Calculated properties

PET-MAD-S 1.6 (machine-learned potential) predicts that a (001) slab of PtScMg in Pnma (16.5 Å thick) has a surface energy σ of 1.3 J/m2.